DFT results

At the r²SCAN level, a free-standing 0.41 nm thick (10-11) film of VSi2 (space group P6222) (9 atomic layers, both faces Si-terminated and cut 0.60 Å above the next Si layer) (remark: magnetic here, unlike the bulk, perhaps spuriously) shows a relaxed interlayer spacing (layers 1 and 2 from the top) of 0.130 Å, a relaxed interlayer spacing (layers 2 and 3 from the top) of 0.524 Å and a relaxed interlayer spacing (layers 3 and 4 from the top) of 0.285 Å.
At the r²SCAN level, a self-supporting film (orientation (10-10), thickness 1.19 nm) of hexagonal Re (space group P63/mmc, hexagonal) (10 atomic layers, both faces Re-terminated and cut 0.80 Å above the next layer) shows a relaxed interlayer spacing (layers 1 and 2 from the top) of 0.667 Å, a relaxed interlayer spacing (layers 2 and 3 from the top) of 1.587 Å and a relaxed interlayer spacing (layers 3 and 4 from the top) of 0.780 Å.
According to r²SCAN, a free-standing 1.04 nm thick (0001) film of Pt2Al3 (space group P-3m1) (10 atomic layers, both faces Al-terminated and cut 0.97 Å above the next Pt layer) has a relaxed interlayer spacing (layers 1 and 2 from the top) of 0.820 Å, a relaxed interlayer spacing (layers 2 and 3 from the top) of 0.816 Å and a relaxed interlayer spacing (layers 3 and 4 from the top) of 0.976 Å.